α-cristobalite SiO2(101) with 4.9 single silanols per nm², C atom (in C6H18HfMgN3O; bonded to 3 H and N; one of 6 alike) of the adsorbed product of the step Mg-O-H* + Hf(NMe2)4 → Mg-O-Hf(NMe2)3* + HNMe2 (earlier: MgCp2 binds at O-H and loses Cp as CpH, then H2O replaces the grafted group's Cp with OH, releasing CpH), coverage 0.61 per nm²
functional: r²SCAN ΔSCF on r²SCAN+rVV10 geometries
remark: not checked against measurements; the product may have lower forms
core-level C 1s binding-energy shift (relative to C bonded to 3 H and N in gaseous Hf(NMe2)4): 0.45 eV
initial-state part of the C 1s shift (relative to C bonded to 3 H and N in gaseous Hf(NMe2)4): 0.81 eV
final-state (screening) part of the C 1s shift (relative to C bonded to 3 H and N in gaseous Hf(NMe2)4): -0.36 eV

gaseous CuBr, name: copper monobromide
functional: CCSD(T)//ωB97X-D3(BJ)
remark: not checked against measurements
vertical electron affinity: 1.34 eV
adiabatic electron affinity: 1.37 eV
anion vertical detachment energy: 1.51 eV

amorphous HfO2 with 6.7 OH per nm², reaction SiMe(NMe2)3 → SiMe(NMe2)2* + NMe2* (SiMe(NMe2)3 = tris(dimethylamino)(methyl)silane), 1.19 nm² cell, gas at 10 Pa
functional: transition-state theory on rev-vdW-DF2//r²SCAN+rVV10
remark: this method missed its lab check on sticking probabilities; one patch of a glass that a learned potential made; other bonds change too; the product can fall back, so it assumes a further step that takes 1 s; with estimated vibrations
log10 of the net rate per site in s⁻¹, ignoring competing reactions (150 °C): -12.2
log10 of the net rate per site in s⁻¹, ignoring competing reactions (250 °C): -12.0
log10 of the net rate per site in s⁻¹, ignoring competing reactions (350 °C): -12.9
log10 of the net rate per site in s⁻¹, ignoring competing reactions (450 °C): -13.5

the reaction AlH3(N(CH3)3)* → AlH3* + N(CH3)3* on Ir(111) precovered with 11.6 Al per nm², 1.03 nm² cell
functional: r²SCAN+rVV10//rev-vdW-DF2
remark: the same calculation in rev-vdW-DF2 missed its lab check on clean surfaces' barriers; the barrier may be too high, as the path starts above the reactants' lowest state; the saddle has no imaginary mode on a rigid slab; the search may have missed a lower arrangement of the layer
energy of the transition state relative to the gas-phase reactant: -1.39 eV

gas-phase dissociative ionization e⁻ + Se(NHMe)2 → Se(NHMe) + NHMe⁺ (rearranged) + 2 e⁻
functional: ωB97M-V//ωB97X-D3(BJ)
remark: not checked against measurements
thermochemical threshold energy at 0 K: 8.02 eV

bare CoSi2(111) slab whose topmost trilayer is Si–Co–Si, surface Si atom (bonded to 3 Co and 3 Si, and to O of the adsorbate; level with the adsorbate-free surface's top heavy atom) beside intact adsorbed Si(OEt)4, at a coverage of 0.91/nm²
functional: PBEsol ΔSCF on r²SCAN+rVV10 geometries
remark: its lab check passed, but had no case like this
core-level Si 2p3/2 binding energy (from the Fermi level, calibrated to one measured line): 99.91 eV
core-level Si 2p3/2 binding-energy shift (relative to the substrate's own line): 0.33 eV

La2O3 [P-3m1], A-type structure, in shear on (0001) along [-12-10], other stresses relaxed
functional: r²SCAN
remark: the indices depend on the axes' setting, which may be turned 180° about c from the usual one
true shear stress (at 1.4% shear strain): 0.56 GPa
true shear stress (at 3.5% shear strain): 1.40 GPa
true shear stress (at 7% shear strain): 2.72 GPa
true shear stress (at 10.5% shear strain): 3.85 GPa
true shear stress (at 14% shear strain): 4.60 GPa
true shear stress (at 17.5% shear strain): 4.96 GPa

BN* → B* + N* on the Si-terminated PtSi(011) surface (b < a < c setting)
functional: rev-vdW-DF2
remark: the surface itself rearranges; the barrier may be far too high, as the path may not begin at the reactant's lowest pose
B-N distance in the transition state (breaking bond): 2.19 Å
magnitude of the transition state's imaginary frequency (rigid slab): 255 cm-1
net Bader charge on the adsorbate in the transition state: -2.59 e
zero-point correction to the forward barrier: -0.05 eV

the gas-phase dissociative ionization e⁻ + ZrCl(NH2) → Zr(NH2) + Cl⁺ + 2 e⁻
functional: B2GP-PLYP-D3(BJ)//ωB97X-D3(BJ)
remark: not checked against measurements; a ground state's spin is unsure; spin-contaminated
thermochemical threshold energy at 0 K: 18.12 eV

clean Si0.75Ge0.25(001)-2×1, strained to the lattice of Si (−1.0%), reaction C (adatom) + Si (top layer) → C (top layer) + Si (adatom) (an adatom's exchange into the top layer), 2.36 nm² cell
functional: r²SCAN+rVV10
remark: not checked against measurements; one random arrangement of the alloy
activation barrier: 1.05 eV
reverse barrier: 1.18 eV

non-crystalline Al2O3 with 7.2 surface OH groups per square nanometer, reaction [C5HF6O2]* + MoO2Cl2 → Cl* + [C5HF6O2]MoO2Cl at a full inhibitor layer of hexafluoroacetylacetone (enol) (bound by Hhfac + OH* → C5HO2F6* + H2O; 2.7 per nm²), less one molecule per cell,, at a gas pressure of 10 Pa, in a 1.11 nm² simulation cell
functional: transition-state theory on optB88-vdW//r²SCAN+rVV10
remark: not checked against measurements; from a constrained structure, not a true saddle; one patch of a glass that a learned potential made; the constraint may raise the top; the products lie above the transition state; the slab has a lower form; with estimated vibrations
log10 of the rate constant of the reaction from the adsorbed state in s⁻¹ (400 °C): 2.2

wurtzite Al0.75Sc0.25N with Lu on 4.17% of the cation sites, stress-free, one quasi-random Al34Sc12Lu2N48 cell
functional: r²SCAN+rVV10
mean Born effective charge of Al (perpendicular to c): 2.62 e
mean Born effective charge of Al (along c): 2.72 e
mean Born effective charge of Sc (perpendicular to c): 3.00 e
mean Born effective charge of Sc (along c): 3.27 e
mean Born effective charge of Lu (perpendicular to c): 2.91 e
mean Born effective charge of Lu (along c): 3.13 e

surface reaction SiHN(C(CH3)(NCH3))(CH3)(ads) → Me-amd(ads) + SiH(ads) on Ru(0001), Me-amd: N,N'-dimethylacetamidinate
functional: harmonic transition-state theory on RPBE//rev-vdW-DF2
log10 of the forward rate constant in s⁻¹ (200 °C): 12.8
log10 of the forward rate constant in s⁻¹ (300 °C): 13.0
log10 of the forward rate constant in s⁻¹ (400 °C): 13.1
log10 of the backward rate constant in s⁻¹ (300 °C, per site at unit coverages): 8.5

β-Si3N4(0001) (initially 6.0 F/nm² + 6.0 NH/nm²) after 4.0 (N → 3 F) exchanges per nm², reaction N(surface) + 3 HF(g) → 3 F(surface) + NH3(g), simulation cell with a 1.50 nm² cross-section parallel to the surface
functional: rev-vdW-DF2//r²SCAN+rVV10
remark: not checked against measurements; a rebuilt layer, which a real surface needn't reach
mean reaction energy (from zero up to this coverage): -2.71 eV
mean reaction energy (from 2.7 per nm² up to this coverage): -4.05 eV

amorphous sp²-BN, one N2 molecule
functional: transition-state theory on PBE0-D3(BJ) on r²SCAN+rVV10 geometries
remark: not checked against measurements; the glass is a bond-switching model; for the intact gas, which may also react with the glass; may be too low, as a cell with no path isn't counted; uncertain by an order of magnitude or more; a real film may be far more permeable
log10 of the permeability in mol/(m s Pa) (dilute gas, 25 °C, median over 3 cells): -44.6
log10 of the permeability in mol/(m s Pa) (dilute gas, 200 °C, median over 3 cells): -33.9
log10 of the permeability in mol/(m s Pa) (dilute gas, 400 °C, median over 3 cells): -28.4

otherwise H-covered Si(001)-2×1, reaction Ge2H6(g) → Ge2H5* + H* (dissociative adsorption) at the two atoms of one dimer (bare Ge and bare Ge), 2.36 nm² cell
functional: transition-state theory on HSE06-D3(BJ)//r²SCAN+rVV10
remark: r2SCAN+rVV10 missed its lab check on barriers
log10 of the rate constant of crossing the barrier in s⁻¹ (from the adsorbed state, 800 °C): 9.7
log10 of the rate constant of crossing the barrier in s⁻¹ (from the adsorbed state, 1000 °C): 10.2

t-ZrO2, carbon at the oxygen position (C_O)
functional: r²SCAN with HSE06 band edges
remark: an unsure finite-size correction; the host's gap may be too narrow
transition level above valence band (+6/-2): 3.31 eV
transition level below conduction band (+6/-2): 2.40 eV

elementary step AlH2(N(CH3)2)* → AlH(N(CH3)2)* + H* over the W(110) slab
functional: harmonic transition-state theory on optB88-vdW//rev-vdW-DF2
remark: the same calculation in rev-vdW-DF2 missed its lab check on barriers
log10 of the forward rate constant in s⁻¹ (200 °C): 12.5
log10 of the forward rate constant in s⁻¹ (300 °C): 12.6
log10 of the forward rate constant in s⁻¹ (400 °C): 12.7
log10 of the backward rate constant in s⁻¹ (300 °C, per site at unit coverages): 10.9
log10 of the reaction probability per collision from the gas (300 °C): 0.0

the first intermediate in the aqueous cleavage of the Ga-As bond of Ga(OH)2(H2O)-AsH2 (a cluster model of GaAs) by H3PO4, 1 further explicit water, etchant at 1 mol/L, a path on which the metal first binds the new group; at this point: with the bond whole and a new group other than water on the metal
functional: B3LYP-D4/C-PCM
Ga-As distance (bond to the leaving group): 2.410 Å

the gas-phase dissociation TiS → Ti + S
functional: CCSD(T)//ωB97X-D3(BJ)
remark: not checked against measurements; some of this molecule's thresholds have a large triples correction; a ground state's spin is unsure
bond dissociation energy at 0 K: 4.56 eV

reaction Co(Cp)* → Co(cyclo[CCHCHCHCH])* + H* on Co/Si-terminated CoSi(100) precovered with 13.7 Si per nm², 1.17 nm² of surface per periodic cell
functional: harmonic transition-state theory on RPBE//rev-vdW-DF2
remark: the surface itself rearranges; the layer rearranges into a higher form than its reference, and a lower one may exist
log10 of the forward rate constant in s⁻¹ (200 °C): -7.5
log10 of the forward rate constant in s⁻¹ (300 °C): -4.1
log10 of the forward rate constant in s⁻¹ (400 °C): -1.6

reaction Rh(CH2CHCH2)(CO)2(g) + 1/4 N2H4(g) → Rh(s) + CH3CHCH2(g) + 2 CO(g) + 1/4 N2(g)
functional: CCSD(T) with measured sublimation enthalpies
reaction enthalpy at 298 K: -0.31 eV

4H-SiC [P63mc], Se migration by the vacancy mechanism, path: the lowest for long-range travel within one plane, on Si's site, paired with a vacancy of Si, charge +1
functional: HSE
remark: a rival form or path lies close; not checked against measurements
migration volume (positive if pressure raises the barrier): 10.5 Å³

clean TiN(100) surface, reaction benzotriazole → C6H4N3* + H* (by N-H scission, with the H going to the surface's N), at a gas pressure of 10 Pa, in a 1.16 nm² simulation cell
functional: transition-state theory on r²SCAN+rVV10
remark: this method missed its lab check on sticking probabilities; with estimated vibrations
log10 of the prefactor of the reaction from the adsorbed state in s⁻¹ (250 °C): 13.2
log10 of the rate constant of the reaction from the adsorbed state in s⁻¹ (250 °C): 8.5

a-InGaZnO4 cooled at a rate of 3 × 10¹² K/s, Ga atom (bonded to 4 O; 2.40 Å from the defect) at interstitial H (charge +1; as a hydroxyl; nearest metals Zn at 2.3 Å, Ga at 2.4 Å, In at 2.5 Å, In at 2.8 Å and Zn at 3.0 Å)
functional: HSE06 on r²SCAN geometries
remark: such values missed their lab check; a learned potential made the glass; includes a lasting rearrangement of the glass
quadrupole coupling C_Q of ⁷¹Ga: -21.6 MHz

amorphous In-Zn-O with In:Zn = 1:5, H atom (neighbours Zn at 1.69 Å (which has 4 O), Zn at 1.73 Å (3 O); nearest O at 2.31 and 2.50 Å) at interstitial H (charge 0; as H on metal; nearest metals Zn at 1.7 Å, Zn at 1.7 Å, Zn at 2.4 Å, Zn at 2.7 Å and Zn at 2.8 Å)
functional: HSE06 on r²SCAN geometries
remark: a learned potential made the glass; this form is never the stable one in HSE06
net s spin on the atom (in its PAW sphere): 0.181 electrons

aqueous Si–N bond cleavage by HF2⁻ at a SiH-NH corner site of the Si4(NH)6 cage model of silicon nitride (other corners H-terminated), 3 additional explicit water molecules, 1 M etchant, associative mechanism
functional: ωB97M-V/SMD//B3LYP-D4
remark: this method missed its lab check
electronic energy of the reactant complex relative to the separated reactants: -40.9 kJ/mol
electronic energy of the first transition state relative to the separated reactants (Si-F forms): -36.0 kJ/mol
electronic energy of the intermediate relative to the separated reactants (adduct): -101.2 kJ/mol
electronic energy of the second transition state relative to the separated reactants (Si-N breaks): -102.3 kJ/mol
electronic energy of the product complex relative to the separated reactants: -146.5 kJ/mol

β-ZrF4(100), ligand transfer F* + AlH(CH3)2 → H* + AlF(CH3)2, which hands H to a top Zr atom (originally bonded to 6 F), 1.54 nm² cell
functional: r²SCAN+rVV10
length of the new H-Zr bond in the product: 1.83 Å

amorphous In-Ga-Zn oxide (In:Ga:Zn = 4:2:3), Zn atom (bonded to 4 O at 1.91 to 2.05 Å), defect-free, quenched sample 1
functional: r²SCAN
remark: such values missed their lab check; a learned potential made the glass
quadrupole coupling C_Q of ⁶⁷Zn: -13.0 MHz
field-gradient asymmetry η: 0.41

gas-phase dissociative electron attachment e⁻ + SiMe3(NC4H8) → SiMe2(NC4H8) + CH3⁻, ligand: pyrrolidino
functional: r²SCAN-D4//ωB97X-D3(BJ)
remark: not checked against measurements
thermochemical threshold energy at 0 K: 3.66 eV

amorphous InGaZnO_x (In/Ga/Zn molar ratio 4/1/1), O atom (of a hydroxyl; neighbours In at 2.11 Å (which has 5 O), In at 2.15 Å (5 O); H at 0.990 Å; 0.99 Å from the defect) at interstitial H (charge +1; as a hydroxyl; nearest metals In at 2.6 Å, In at 2.6 Å, In at 2.7 Å, In at 3.2 Å and In at 3.5 Å)
functional: LAK with a full core hole on r²SCAN geometries
remark: such values missed their lab check; a learned potential made the glass; the structure isn't a minimum in HSE06
shift of the onset of the O K-edge absorption (relative to the same atom without the defect): 1.80 eV
shift of the centroid of the O K-edge absorption (relative to the same atom without the defect): 1.17 eV

Ru3Sn7 [Im-3m], r2SCAN structure
functional: r²SCAN + SOC + Boltzmann transport with a constant relaxation time
remark: the same calculation in r2SCAN missed its lab check on Hall coefficients for a constant mean free path
ordinary weak-field Hall coefficient at 295 K (negative if electron-like): 10.8 ×10⁻¹⁰ m³/C